vdW-DF-C09 gives Zn substituting for Ga in V2RhGa (I4/mmm) (1 in 8) a density of states within about 0.4 eV of the Fermi level of 0.797 states/eV per atom.
LDA predicts that the Va_Zn[0] defect in Mg2HgZnTe4 (P3m1) (simulation box of 32 atoms) has a net spin moment of the cell of 0.000 μB and a largest spin moment on one atom of 0.000 μB.
HSE06 predicts that LaCuO3 (Imma) has a density of states within about 0.4 eV of the Fermi level of 0.191 states/eV per atom.
r2SCAN+rVV10+SOC predicts that NiAuSn6 (C2/m) (remark: doubtful) has a density of states within about 0.4 eV of the Fermi level of 0.447 states/eV per atom.
PBEsol gives the Be_Ni defect in L12 Ni3Ge (substituted fraction x = 1/24) a density of states within about 0.4 eV of the Fermi level of 0.496 states/eV per atom.
HSE06 gives a neutral Co vacancy (site 5 of 5) in Co7Ni5 (Pmm2) (36-atom cell) a density of states within about 0.4 eV of the Fermi level of 0.301 states/eV per atom, a spin polarisation near the Fermi level of -23.74 %, a net spin moment of the cell of 51.47 μB and a largest spin moment on one atom of 2.176 μB.
HSEsol predicts that the (10-10) surface of La3Rh2CuIn3 (P-62m) (19.5 Å thick film) has a density of states within about 0.2 eV of the Fermi level of 0.482 states/eV per atom.
PBEsol+DMFT predicts that Ta substituting for Nb (site 2 of 6) in Nb6WCN6 (P3m1) (5.56% Ta) has a largest lasting moment of a d shell in the paramagnet of 0.087 μB and a largest instantaneous moment of a d shell of 1.619 μB.
r2SCAN+rVV10 predicts that the (110) surface of Mo4Cr (I4/m) (4.9 Å film) has a work function of 4.32 eV.
r2SCAN predicts that the In_Sn defect in YZnSn (P63/mmc) (substituted fraction x = 1/12) has a lattice constant a of 4.462 Å, a lattice constant c of 16.09 Å, a mean distance from the doped site to its 3 nearest neighbours of 2.655 Å and a change in volume per atom of -0.160 %.
r2SCAN+SOC gives the Va_Ag[0] defect (next to 2 Ag and 10 Au) in Au7Ag5 (C2/m) (simulation box of 36 atoms) a density of states within about 0.4 eV of the Fermi level of 0.263 states/eV per atom.
r2SCAN+rVV10 gives CdMn2Br6 (P-31m) an energy of formation of -1.38 eV per atom.